HSE06 on r²SCAN+rVV10 geometries predicts that Hf₀.₅Zr₀.₅O₂ in the polar orthorhombic (Pca2₁) phase with anion-site N (3.12%) and compensating vacancies on 1.56% of the O sites ((001) film, equibiaxial strain +2%, one SQS realization, cell contents Hf₁₆Zr₁₆O₆₁N₂) (remark: not checked against measurements) has a calculated VBM–CBM gap (counting any defect levels) of 4.43 eV.
HSE06 on r²SCAN+rVV10 geometries gives polar o-HfO₂ with 6.25% of the cations replaced by Al and 1.56% of the O sites left vacant as compensation ((001) layer under equibiaxial strain of -1%, one Hf₃₀Al₂O₆₃ special quasi-random cell, domain-wall-free switching through Pbcm with oxygen displaced across the cation layers) a calculated VBM–CBM gap (at the transition state) of 5.14 eV.
LDA predicts that (La, Ga) co-substituted perovskite CaTiO₃ (1 La on Ca sites and 1 Ga on Ti sites per 8 formula units) (one special quasirandom structure, stress-free, space group P1) (remark: not checked against measurements) has a calculated VBM–CBM gap of 2.39 eV.
LDA gives monoclinic ZrO₂ (P21/c) with uncompensated O vacancies on 3.12% of O sites (lattice-matched to the (001) plane of the polar phase at +2% biaxial strain, in its own lowest-energy orientation, Zr₃₂O₆₂ supercell) (remark: not checked against measurements) a calculated VBM–CBM gap (counting any defect levels) of 0.60 eV.
r2SCAN gives polar orthorhombic (Pca21) HfO2 with Gd on 12.5% of the cation sites and Ta on 12.5% of the cation sites (stress-free, one quasi-random Hf24Gd4Ta4O64 cell) (remark: not checked against measurements; 4f levels left out) a calculated VBM–CBM gap (counting any defect levels) of 4.12 eV.
HSE06 on r²SCAN+rVV10 geometries predicts that polar orthorhombic (Pca21) Hf0.5Zr0.5O2 with Al on 6.25% of the cation sites and compensating vacancies on 1.56% of the O sites (clamped to the polar phase's (111) plane at +1% biaxial strain, in its own lowest orientation, one quasi-random Hf15Zr15Al2O63 cell) (remark: not checked against measurements) has a calculated VBM–CBM gap (counting any defect levels) of 5.10 eV.
DD-PBE0 on r²SCAN+rVV10 geometries predicts that RP-phase Sr₃Ti₂O₇ (I4/mmm film in (001) orientation, strained -1% along both in-plane directions) (remark: not checked against measurements) has a calculated VBM–CBM gap of 3.66 eV.
HSE06 gives tetragonal (P42/nmc) HfO2 with Sn on 3.12% of the cation sites (stress-free, one quasi-random Hf31SnO64 cell) (remark: not checked against measurements) a calculated VBM–CBM gap (counting any defect levels) of 6.00 eV.
HSE06 predicts that Lu-doped monoclinic HfO₂ (P21/c) with Lu on 12.5% of cation sites and charge-compensating vacancies on 3.12% of O sites (no applied stress, one SQS realization with cell contents Hf₂₈Lu₄O₆₂) (remark: not checked against measurements) has a calculated VBM–CBM gap (counting any defect levels) of 5.29 eV.
HSE06 on r²SCAN+rVV10 geometries gives ZrO₂:(Y,Ta) in the polar Pca2₁ phase, on 3.12% and 3.12% of cation sites respectively (no applied stress, one SQS realization with cell contents Zr₃₀YTaO₆₄) (remark: not checked against measurements) a calculated VBM–CBM gap (counting any defect levels) of 5.26 eV.
r2SCAN predicts that Mg:ZrO₂ in the antipolar Pbca phase, 3.12 cation% Mg, with compensating V_O on 1.56% of O sites (no applied stress, one SQS realization with cell contents Zr₃₁MgO₆₃) (remark: not checked against measurements) has a calculated VBM–CBM gap (counting any defect levels) of 4.13 eV.
HSE06 on r²SCAN+rVV10 geometries gives polar o-Hf₀.₅Zr₀.₅O₂ with 3.12% of the cations replaced by Mg and 1.56% of the O sites left vacant as compensation (ε = +2% (biaxial), (111) film, Zr₁₆Hf₁₅MgO₆₃ SQS supercell, uniform P reversal, spacer and polar layers trading places) (remark: another path to the same state is lower) a calculated VBM–CBM gap (at the transition state) of 5.50 eV.
HSE06 on r²SCAN+rVV10 geometries gives polar o-HfO₂ with 3.12% of the cations replaced by Ba and 1.56% of the O sites left vacant as compensation ((001) thin film, in-plane biaxial strain +1%, one Hf₃₁BaO₆₃ quasirandom supercell, homogeneous ferroelectric switching with the path passing through the tetragonal polymorph) (remark: the tetragonal structure is no minimum here, so the path may pass by others) a calculated VBM–CBM gap (at the transition state) of 5.73 eV.
DD-PBE0 on r²SCAN+rVV10 geometries gives anatase TiO₂ co-doped with 2 V on Ti and 2 N on O sites per 8 formula units (minimum-energy configuration among those examined, symmetry P21, at zero applied stress) (remark: not checked against measurements) a calculated VBM–CBM gap of 2.32 eV.
HSE06 on r²SCAN+rVV10 geometries predicts that zinc blende GaN with Ca on 33.3% of the cation sites and Ta on 16.7% of the cation sites (stress-free, one quasi-random Ga24Ca16Ta8N48 cell) (remark: this method missed its lab check) has a calculated VBM–CBM gap (counting any defect levels) of 1.77 eV.
HSE06 on r²SCAN+rVV10 geometries gives polar o-HfO₂ with 12.5% of the cations replaced by Yb and 3.12% of the O sites left vacant as compensation (fully relaxed, one Hf₂₈Yb₄O₆₂ SQS, uniform switching through the tetragonal P4_2/nmc structure) (remark: 4f levels left out) a calculated VBM–CBM gap (at the transition state) of 5.66 eV.